Computed values

r2SCAN meta-GGA run on Sc4TiCo5 (space group P4/mmm) finished: ⟨q_Bader⟩(Sc) = 1.42 e, ⟨q_Bader⟩(Ti) = 1.30 e, ⟨q_Bader⟩(Co) = -1.40 e
r2SCAN meta-GGA run on Er1 Mn2 (space group P63/mmc) finished: ⟨q_Bader⟩(Er) = 1.29 e, ⟨q_Bader⟩(Mn) = -0.64 e
r2SCAN meta-GGA run on As3 Ni5 Sr1 (space group Cmcm) finished: ⟨q_Bader⟩(Sr) = 1.40 e, ⟨q_Bader⟩(Ni) = 0.03 e, ⟨q_Bader⟩(As) = -0.51 e
r2SCAN meta-GGA run on Rh2 Sc3 Y1 (space group Pmc21) finished: ⟨q_Bader⟩(Y) = 1.50 e, ⟨q_Bader⟩(Sc) = 1.38 e, ⟨q_Bader⟩(Rh) = -2.82 e
r2SCAN meta-GGA run on Au5 Ga1 Pd6 (space group Immm) finished: ⟨q_Bader⟩(Pd) = -0.02 e, ⟨q_Bader⟩(Au) = -0.13 e, ⟨q_Bader⟩(Ga) = 0.74 e
r²SCAN+U run on Ba1 Cs1 Mn1 O4 (space group Pnma) finished: ⟨q_Bader⟩(Cs) = 0.84 e, ⟨q_Bader⟩(Ba) = 1.65 e, ⟨q_Bader⟩(Mn) = 1.93 e, ⟨q_Bader⟩(O) = -1.11 e
r²SCAN+rVV10 run on Ir2 La4 Te1 (space group R-3m) finished: ⟨q_Bader⟩(La) = 1.28 e, ⟨q_Bader⟩(Ir) = -1.94 e, ⟨q_Bader⟩(Te) = -1.24 e
r²SCAN+rVV10 run on Mo1 Rb2 Se3 (space group C2/m) finished: ⟨q_Bader⟩(Rb) = 0.82 e, ⟨q_Bader⟩(Mo) = 1.11 e, ⟨q_Bader⟩(Se) = -0.91 e
r²SCAN+rVV10 run on Np1 Pb2 Rb3 Se6 (space group C2/m) finished: ⟨q_Bader⟩(Rb) = 0.79 e, ⟨q_Bader⟩(Pb) = 0.97 e, ⟨q_Bader⟩(Np) = 1.91 e, ⟨q_Bader⟩(Se) = -1.04 e
r2SCAN meta-GGA run on N1 Pd1 Pt1 Sr2 (space group P4/mmm) finished: ⟨q_Bader⟩(Sr) = 1.40 e, ⟨q_Bader⟩(Pd) = -1.26 e, ⟨q_Bader⟩(Pt) = -0.26 e, ⟨q_Bader⟩(N) = -1.28 e
r2SCAN meta-GGA run on As2 Nb1 Ti1 (space group P-3m1) finished: ⟨q_Bader⟩(Ti) = 1.42 e, ⟨q_Bader⟩(Nb) = 1.24 e, ⟨q_Bader⟩(As) = -1.33 e
r2SCAN meta-GGA run on Al2 Co1 Fe1 Hf2 Rh2 (space group P-4m2) finished: ⟨q_Bader⟩(Hf) = 1.59 e, ⟨q_Bader⟩(Fe) = -0.91 e, ⟨q_Bader⟩(Co) = -0.92 e, ⟨q_Bader⟩(Rh) = -2.22 e, ⟨q_Bader⟩(Al) = 1.54 e
r2SCAN meta-GGA run on Nb2 Sn1 Ta1 (space group P4/mmm) finished: ⟨q_Bader⟩(Ta) = 0.06 e, ⟨q_Bader⟩(Nb) = 0.34 e, ⟨q_Bader⟩(Sn) = -0.75 e
r2SCAN meta-GGA run on Ga4 Mn3 (space group C2/m) finished: ⟨q_Bader⟩(Mn) = 0.33 e, ⟨q_Bader⟩(Ga) = -0.25 e
r2SCAN meta-GGA run on Cu3 Ga1 (space group Pm-3m) finished: ⟨q_Bader⟩(Cu) = -0.08 e, ⟨q_Bader⟩(Ga) = 0.24 e
r2SCAN meta-GGA run on Bi2SnF8 (space group C2/m) finished: ⟨q_Bader⟩(Bi) = 2.28 e, ⟨q_Bader⟩(Sn) = 1.70 e, ⟨q_Bader⟩(F) = -0.78 e
r²SCAN+rVV10 run on Ba2 Cs2 Se6 U1 (space group C2/m) finished: ⟨q_Bader⟩(Cs) = 0.80 e, ⟨q_Bader⟩(Ba) = 1.44 e, ⟨q_Bader⟩(U) = 2.02 e, ⟨q_Bader⟩(Se) = -1.08 e
r2SCAN meta-GGA run on Rb2Mg3HgF12 (space group R-3m) finished: ⟨q_Bader⟩(Rb) = 0.94 e, ⟨q_Bader⟩(Mg) = 1.79 e, ⟨q_Bader⟩(Hg) = 1.78 e, ⟨q_Bader⟩(F) = -0.75 e
r2SCAN meta-GGA run on As1 Sc8 Si3 Te4 (space group R-3m) finished: ⟨q_Bader⟩(Sc) = 1.60 e, ⟨q_Bader⟩(Si) = -1.95 e, ⟨q_Bader⟩(As) = -1.79 e, ⟨q_Bader⟩(Te) = -1.30 e
r²SCAN+U run on manganese antimonate (space group P42/mnm) finished: ⟨q_Bader⟩(Mn) = 1.60 e, ⟨q_Bader⟩(Sb) = 3.09 e, ⟨q_Bader⟩(O) = -1.30 e
r²SCAN+rVV10 run on Ba4 Sb3 (space group I-43d) finished: ⟨q_Bader⟩(Ba) = 1.26 e, ⟨q_Bader⟩(Sb) = -1.68 e
r²SCAN+rVV10 run on bismuth (space group I4/mmm) finished: ⟨q_Bader⟩(Bi) = 0.00 e
r2SCAN meta-GGA run on In1 Ru2 Zr3 (space group P4/mmm) finished: ⟨q_Bader⟩(Zr) = 1.35 e, ⟨q_Bader⟩(Ru) = -1.59 e, ⟨q_Bader⟩(In) = -0.86 e
r2SCAN meta-GGA run on VGeAs (space group P4/nmm) finished: ⟨q_Bader⟩(V) = 1.09 e, ⟨q_Bader⟩(Ge) = -0.38 e, ⟨q_Bader⟩(As) = -0.70 e